Simulation summary

We ran PET-OMat-S (machine-learned potential) on CdSnSb2 [P3m1, trigonal] (at a pressure of 3 GPa) and found that its average volume per atom is 33.9 Å^3/atom.

We ran DFT (PBE) on YPt2InSb [P4/nmm, tetragonal] (remark: doubtful: it includes the strain energy of another functional's geometry) and found that its E_form is -0.60 eV atom⁻¹.

As measured, ZnSe (F-43m) has a band gap of 2.7 eV (p-type). We ran HSE06@PBE on zinc-blende ZnSe [F-43m, cubic] (-1.5% (001) biaxial strain) and found that its calculated band gap Eg is 2.14 eV.

We ran SevenNet-0 (machine-learned potential) on a sheet of ZrNCl (+1.5% uniaxial strain in its plane, at right angles to a shortest lattice vector, other dimensions held) and found that its frequency of the lowest Γ-point optical mode (negative values denote imaginary frequencies) is 99.61 1/cm.

When YAl2GaO6 [R3, rhombohedral] is calculated with DFT (PBEsol) (remark: doubtful), the direction-averaged hole mass mh (harmonic mean) is 2.453 m0.

When Ba3Mg2Bi3 [P-4m2] is calculated with DFT (PBE), the density of states N(E) averaged over approximately EF ± 0.2 eV is 0.390 states/eV per atom.

When Be6Ni7Ge2 [Fd-3m, cubic] is calculated with DFT (PBE), the magnetic moment per atom is 0.00 μB per atom.

We ran DFT (PBE) on GaN [P-6m2, hexagonal] (at a pressure of 10 GPa) and found that its density of states N(E) averaged over approximately EF ± 0.2 eV is 0.234 states/eV per atom and its avg. Fermi velocity vF is 4.876 10⁵ m/s.